wurtzite AlN with Li on 8.33% of the cation sites and Ta on 8.33% of the cation sites (stress-free, one quasi-random Al40Li4Ta4N48 cell, single domain) was studied in hybrid DFT (HSE06) (remark: the same calculation in r2SCAN+rVV10 missed its lab check), where its piezoelectric tensor component d33 equals 13.3 pm/V, its piezoelectric tensor component d31 equals -4.4 pm/V, its piezoelectric tensor component d15 equals -2.3 pm/V and its clamped-film piezoelectric coefficient d33,f along c equals 9.27 pm/V. Pca2₁ Hf0.5Zr0.5O2 with 6.25% B on cation sites, compensated by vacancies on 1.56% of O sites (zero external stress, one Hf15Zr15B2O63 SQS supercell, one domain, index 1 for the long axis and 3 for the polar axis, pointing along P relative to fluorite) was studied in DFT (PBEsol) (remark: not checked against measurements; uncertain, as one strain is very soft), where its piezoelectric tensor component d33 equals -2.3 pm/V, its piezoelectric tensor component d31 equals -1.2 pm/V, its piezoelectric tensor component d32 equals -2.0 pm/V, its piezoelectric tensor component d15 equals -0.8 pm/V and its piezoelectric tensor component d24 equals 9.2 pm/V. wurtzite AlN with B on 16.7% of the cation sites and Gd on 16.7% of the cation sites (stress-free, one quasi-random Al32B8Gd8N48 cell, single domain) was studied in hybrid DFT (HSE06) (remark: the same calculation in r2SCAN+rVV10 missed its lab check), where its piezoelectric tensor component d33 equals 9.3 pm/V, its piezoelectric tensor component d31 equals -4.2 pm/V, its piezoelectric tensor component d15 equals -4.0 pm/V and its clamped-film piezoelectric coefficient d33,f along c equals 5.90 pm/V. Within DFT (PBEsol), Zn-doped wurtzite AlN with 6.25% cation substitution and compensating N vacancies on 2.08% of N sites (fully relaxed, single Al45Zn3N47 SQS, single domain) (remark: the same calculation in r2SCAN+rVV10 missed its lab check) is found to have a piezoelectric tensor component d33 of 6.8 pm/V, a piezoelectric tensor component d31 of -2.7 pm/V, a piezoelectric tensor component d15 of -3.4 pm/V and a clamped-film piezoelectric coefficient d33,f along c of 5.09 pm/V. wurtzite Al0.67Sc0.33N with La on 4.17% of the cation sites (stress-free, one quasi-random Al30Sc16La2N48 cell, single domain) was studied in hybrid DFT (HSE06) (remark: the same calculation in r2SCAN+rVV10 missed its lab check), where its piezoelectric tensor component d33 equals 22.1 pm/V, its piezoelectric tensor component d31 equals -8.1 pm/V, its piezoelectric tensor component d15 equals -3.3 pm/V and its clamped-film piezoelectric coefficient d33,f along c equals 12.07 pm/V. wurtzite AlN with Zn on 25% of the cation sites and Sn on 25% of the cation sites (stress-free, one quasi-random Al24Zn12Sn12N48 cell, single domain) was studied in hybrid DFT (HSE06) (remark: the same calculation in r2SCAN+rVV10 missed its lab check), where its piezoelectric tensor component d33 equals 5.8 pm/V, its piezoelectric tensor component d31 equals -2.6 pm/V, its piezoelectric tensor component d15 equals -4.4 pm/V and its clamped-film piezoelectric coefficient d33,f along c equals 4.18 pm/V. polar orthorhombic (Pca21) HfO2 with Al on 12.5% of the cation sites and compensating vacancies on 3.12% of the O sites, with the dopants filling adjacent cation planes in turn, normal to the polar phase's c axis (stress-free, Hf28Al4O62 cell, single domain, axis 1 the long one and 3 along the polarization as counted from fluorite) was studied in DFT (PBEsol) (remark: not checked against measurements; uncertain, as one strain is very soft), where its piezoelectric tensor component d33 equals -2.1 pm/V, its piezoelectric tensor component d31 equals -6.6 pm/V, its piezoelectric tensor component d32 equals -0.8 pm/V, its piezoelectric tensor component d15 equals -9.8 pm/V and its piezoelectric tensor component d24 equals 16.7 pm/V. Within r²SCAN+rVV10, La-doped polar orthorhombic ZrO2 (Pca2₁) with La on 12.5% of cation sites, compensating vacancies on 3.12% of O sites, and the dopants filling adjacent cation planes normal to b in turn (σ = 0, Zr28La4O62 simulation cell, monodomain, direction 1 = longest axis, direction 3 = +P defined from the fluorite structure) (remark: not checked against measurements; linear only in small strains; functionals disagree widely) is found to have a piezoelectric tensor component d33 of -3.3 pm/V and a clamped-film piezoelectric coefficient d33,f along c of -4.02 pm/V. Within r²SCAN+rVV10, Gd-substituted wurtzite AlN (33.3% cation-site substitution) (fully relaxed, single Al32Gd16N48 SQS, single domain) (remark: this method missed its lab check) is found to have a piezoelectric tensor component d33 of 14.3 pm/V, a piezoelectric tensor component d31 of -6.7 pm/V, a piezoelectric tensor component d15 of -6.9 pm/V and a clamped-film piezoelectric coefficient d33,f along c of 7.61 pm/V. wurtzite Al0.75Sc0.25N doped with Ge (12.5% of cation sites), charge-compensated by cation vacancies (4.17% of cation sites) (fully relaxed, single Al28Sc12Ge6N48 SQS, single domain) was studied in DFT (r2SCAN) (remark: the same calculation in r2SCAN+rVV10 missed its lab check), where its piezoelectric tensor component d33 equals 12.4 pm/V, its piezoelectric tensor component d31 equals -4.0 pm/V, its piezoelectric tensor component d15 equals -2.7 pm/V and its clamped-film piezoelectric coefficient d33,f along c equals 8.91 pm/V. Within DFT-LDA, Hf0.5Zr0.5O2 (Pca2₁) doped with Ti at 9.38% of the cation sublattice (zero external stress, one Zr15Hf14Ti3O64 SQS supercell, one domain, index 1 for the long axis and 3 for the polar axis, pointing along P relative to fluorite) (remark: not checked against measurements) is found to have a piezoelectric tensor component d33 of -3.7 pm/V, a piezoelectric tensor component d31 of -5.2 pm/V, a piezoelectric tensor component d32 of -2.5 pm/V, a piezoelectric tensor component d15 of -5.3 pm/V, a piezoelectric tensor component d24 of 8.7 pm/V and a clamped-film piezoelectric coefficient d33,f along c of -5.83 pm/V. Within hybrid DFT (HSE06), Gd,Si-codoped polar orthorhombic (Pca2_1) HfO2 with Gd on 6.25% and Si on 3.12% of the cation sites and compensating vacancies on 1.56% of the O sites (zero external stress, one Hf29Gd2SiO63 SQS supercell, one domain, index 1 for the long axis and 3 for the polar axis, pointing along P relative to fluorite) (remark: not checked against measurements) is found to have a piezoelectric tensor component d33 of -1.0 pm/V, a piezoelectric tensor component d31 of -2.5 pm/V, a piezoelectric tensor component d32 of -1.4 pm/V, a piezoelectric tensor component d15 of -0.5 pm/V, a piezoelectric tensor component d24 of 7.9 pm/V and a clamped-film piezoelectric coefficient d33,f along c of -2.10 pm/V. Within r²SCAN+rVV10, wurtzite ZnO doped with In (12.5% of cation sites), charge-compensated by cation vacancies (6.25% of cation sites) (fully relaxed, single Zn39In6O48 SQS, single domain) (remark: this method missed its lab check) is found to have a piezoelectric tensor component d33 of 19.4 pm/V, a piezoelectric tensor component d31 of -7.9 pm/V, a piezoelectric tensor component d15 of -12.3 pm/V and a clamped-film piezoelectric coefficient d33,f along c of 10.04 pm/V. Within hybrid DFT (HSE06), Ga-substituted wurtzite AlN (8.33% cation-site substitution) (fully relaxed, single Al44Ga4N48 SQS, single domain) (remark: the same calculation in r2SCAN+rVV10 missed its lab check) is found to have a piezoelectric tensor component d33 of 4.9 pm/V, a piezoelectric tensor component d31 of -2.0 pm/V, a piezoelectric tensor component d15 of -2.7 pm/V and a clamped-film piezoelectric coefficient d33,f along c of 3.73 pm/V. Pca2₁ Hf0.5Zr0.5O2 with 18.8% Y on cation sites, compensated by vacancies on 4.69% of O sites (zero external stress, one Hf13Zr13Y6O61 SQS supercell, one domain, index 1 for the long axis and 3 for the polar axis, pointing along P relative to fluorite) was studied in DFT-LDA (remark: not checked against measurements; the polar phase is strongly distorted; a more distorted form of the stress-free polar phase is lower; functionals disagree widely), where its piezoelectric tensor component d33 equals -2.1 pm/V and its clamped-film piezoelectric coefficient d33,f along c equals -0.29 pm/V. wurtzite GaN alloyed with Zn and Ge at 4.17% and 4.17% of the cation sites, respectively (fully relaxed, single Ga44Zn2Ge2N48 SQS, single domain) was studied in DFT-LDA (remark: the same calculation in r2SCAN+rVV10 missed its lab check), where its piezoelectric tensor component d33 equals 2.7 pm/V, its piezoelectric tensor component d31 equals -1.5 pm/V, its piezoelectric tensor component d15 equals -3.4 pm/V and its clamped-film piezoelectric coefficient d33,f along c equals 1.99 pm/V.